Calculated properties

Task: estimate the r2SCAN result for a neutral gold vacancy defect (Vac(Au)) (site 1 of 3) in tetragonal Ba2Au4ZnGe3 [P-4m2] (30-atom simulation cell).
Answer: average outward displacement of the defect's nearest neighbors 0.108 Å and largest displacement of a host atom 0.240 Å

Task: estimate the r2SCAN result for a neutral bismuth vacancy defect (Vac(Bi)) in trigonal CaMg2PBi [P3m1] (45-atom simulation cell).
Answer: average outward displacement of the defect's nearest neighbors -0.088 Å and largest displacement of a host atom 0.480 Å

Q: What does r2SCAN give for a neutral O vacancy (site 1 of 2) in MgIn2GeO6 [R3] (40-atom cell)?
A: The average outward displacement of the defect's nearest neighbors is -0.037 Å and the largest displacement of a host atom is 0.428 Å.

Task: estimate the r²SCAN+D3(BJ) result for neutral sulfur on the tungsten site (S(W)) in monoclinic WMoSSe3 [P21/m] (24-atom simulation cell).
Answer: average outward displacement of the defect's nearest neighbors 0.173 Å and largest displacement of a host atom 0.590 Å

Q: What does r2SCAN give for a neutral tantalum vacancy defect (Vac(Ta)) in anatase-type TaNO (30-atom simulation cell)?
A: The average outward displacement of the defect's nearest neighbors is 0.142 Å and the largest displacement of a host atom is 0.403 Å.

Task: estimate the PBEsol result for a neutral In vacancy (site 3 of 3) in In5Sn2Bi4 [P2/m] (33-atom cell).
Answer: average outward displacement of the defect's nearest neighbors -0.087 Å and largest displacement of a host atom 0.307 Å

Task: estimate the r2SCAN result for a neutral sulfur vacancy defect (Vac(S)) (site 3 of 3) in monoclinic Zn6S5Te [C2] (36-atom simulation cell).
Answer: average outward displacement of the defect's nearest neighbors -0.011 Å and largest displacement of a host atom 0.605 Å

Task: estimate the r2SCAN result for a neutral zinc vacancy defect (Vac(Zn)) (site 2 of 4) in orthorhombic IrCuZn6 [Pmm2] (32-atom simulation cell).
Answer: average outward displacement of the defect's nearest neighbors -0.050 Å and largest displacement of a host atom 0.220 Å

Task: estimate the PBEsol result for a neutral Ge vacancy (site 1 of 3) in SnGe3Si10 [Cm] (28-atom cell).
Answer: average outward displacement of the defect's nearest neighbors -0.536 Å and largest displacement of a host atom 1.444 Å

Task: estimate the r²SCAN+rVV10 result for a neutral tellurium vacancy defect (Vac(Te)) (site 2 of 8) in triclinic WTiMo2Te8 [P1] (24-atom simulation cell).
Answer: average outward displacement of the defect's nearest neighbors 0.294 Å and largest displacement of a host atom 0.577 Å

Q: What does r2SCAN give for a neutral arsenic vacancy defect (Vac(As)) (next to 2 Bi and 4 Sb) in monoclinic BiSbAs2 [Pm] (32-atom simulation cell)?
A: The average outward displacement of the defect's nearest neighbors is -0.110 Å and the largest displacement of a host atom is 0.998 Å.

Q: What does r2SCAN give for a neutral Cu vacancy in CuSbSe [Pnma] (24-atom cell)?
A: The average outward displacement of the defect's nearest neighbors is -0.055 Å and the largest displacement of a host atom is 0.174 Å.

Q: What does r2SCAN give for neutral vanadium on the niobium site (next to 4 Mo and 4 Nb) in cubic Nb2VMo [F-43m] (32-atom simulation cell)?
A: The average outward displacement of the defect's nearest neighbors is -0.045 Å and the largest displacement of a host atom is 0.048 Å.

Task: estimate the r2SCAN result for a neutral Sc vacancy (next to 1 As, 2 Bi and 3 Se) in Sc4BiAsSe2 [P2/m] (32-atom cell).
Answer: average outward displacement of the defect's nearest neighbors -0.043 Å and largest displacement of a host atom 0.195 Å

Task: estimate the r2SCAN result for a neutral rhodium vacancy defect (Vac(Rh)) (site 2 of 4) in tetragonal Ca2ScRh7P3 [I-4m2] (26-atom simulation cell).
Answer: average outward displacement of the defect's nearest neighbors 0.088 Å and largest displacement of a host atom 0.175 Å

Task: estimate the r2SCAN result for a neutral chlorine vacancy defect (Vac(Cl)) (site 1 of 2) in orthorhombic BaZnCl4 [Pbcn] (24-atom simulation cell).
Answer: average outward displacement of the defect's nearest neighbors -0.397 Å and largest displacement of a host atom 0.399 Å

Task: estimate the r2SCAN result for neutral tellurium on the cadmium site (Te(Cd)) (site 1 of 4) in orthorhombic Cd6SSe2Te3 [Pmm2] (24-atom simulation cell).
Answer: average outward displacement of the defect's nearest neighbors 0.153 Å and largest displacement of a host atom 0.445 Å

Q: What does r²SCAN+rVV10 give for a neutral tellurium vacancy defect (Vac(Te)) (site 2 of 3) in monoclinic Mo4Se5Te3 [Pm] (24-atom simulation cell)?
A: The average outward displacement of the defect's nearest neighbors is -0.074 Å and the largest displacement of a host atom is 0.099 Å.

Task: estimate the PBEsol result for neutral copper on the nickel site (Cu(Ni)) (site 1 of 2) in tetragonal CoNi2Cu [I-4m2] (36-atom simulation cell).
Answer: average outward displacement of the defect's nearest neighbors 0.013 Å and largest displacement of a host atom 0.031 Å

Q: What does rVV10 give for a neutral selenium vacancy defect (Vac(Se)) (site 4 of 4) in monoclinic SnPt3S4Se4 [Cm] (36-atom simulation cell)?
A: The average outward displacement of the defect's nearest neighbors is -0.020 Å and the largest displacement of a host atom is 0.120 Å.

Q: What does rev-vdW-DF2 give for a neutral sulfur vacancy defect (Vac(S)) (6-fold site) in monoclinic Sb2STe2 [Cm] (30-atom simulation cell)?
A: The average outward displacement of the defect's nearest neighbors is -0.095 Å and the largest displacement of a host atom is 0.358 Å.

Q: What does r2SCAN give for a neutral boron vacancy defect (Vac(B)) (site 1 of 3) in orthorhombic ScNbB3 [Cmcm] (50-atom simulation cell)?
A: The average outward displacement of the defect's nearest neighbors is 0.182 Å and the largest displacement of a host atom is 0.210 Å.

Task: estimate the r2SCAN result for a neutral copper vacancy defect (Vac(Cu)) in tetragonal RhPtCu2 [P4/mmm] (32-atom simulation cell).
Answer: average outward displacement of the defect's nearest neighbors -0.033 Å and largest displacement of a host atom 0.074 Å

Task: estimate the r2SCAN result for a neutral Sb-on-Ga antisite in Ga2AlPSb2 [I-4m2] (30-atom cell).
Answer: average outward displacement of the defect's nearest neighbors 0.223 Å and largest displacement of a host atom 0.420 Å

Q: What does HSE06 give for a neutral Ga-on-In antisite (site 1 of 2) in In2Ga3Al3Sb8 [P1] (32-atom cell)?
A: The average outward displacement of the defect's nearest neighbors is -0.111 Å and the largest displacement of a host atom is 0.127 Å.

Task: estimate the PBEsol result for a neutral Ni vacancy (next to 2 Mn, 4 Ni and 6 Pt) in MnPt4Ni5 [P4/m] (30-atom cell).
Answer: average outward displacement of the defect's nearest neighbors -0.019 Å and largest displacement of a host atom 0.072 Å

Q: What does r2SCAN give for neutral zinc on the tellurium site (Zn(Te)) (next to 3 Mg and 1 Zn) in trigonal MgZn2SeTe2 [P3m1] (24-atom simulation cell)?
A: The average outward displacement of the defect's nearest neighbors is -0.036 Å and the largest displacement of a host atom is 0.178 Å.

Q: What does r2SCAN give for a neutral Y vacancy in YAgSn2Se4 [P2/m] (32-atom cell)?
A: The average outward displacement of the defect's nearest neighbors is 0.093 Å and the largest displacement of a host atom is 0.150 Å.

Task: estimate the r2SCAN result for neutral zinc on the platinum site (Zn(Pt)) in tetragonal Pt2PdZn4 [I4/mmm] (28-atom simulation cell).
Answer: average outward displacement of the defect's nearest neighbors -0.011 Å and largest displacement of a host atom 0.119 Å

Task: estimate the r2SCAN result for a neutral oxygen vacancy defect (Vac(O)) (site 2 of 4) in triclinic FeAsO4 [P-1] (36-atom simulation cell).
Answer: average outward displacement of the defect's nearest neighbors -0.184 Å and largest displacement of a host atom 0.360 Å

Task: estimate the r2SCAN result for a neutral Pt-on-Co antisite (next to 6 Co, 4 Cu and 2 Pt) in Co3PtCu4 [P2/m] (32-atom cell).
Answer: average outward displacement of the defect's nearest neighbors 0.052 Å and largest displacement of a host atom 0.075 Å

Q: What does r2SCAN give for a neutral Pt-on-Mg antisite (next to 4 Mg and 8 Pt) in Mg3Pt4Zn [I4/mmm] (32-atom cell)?
A: The average outward displacement of the defect's nearest neighbors is -0.010 Å and the largest displacement of a host atom is 0.100 Å.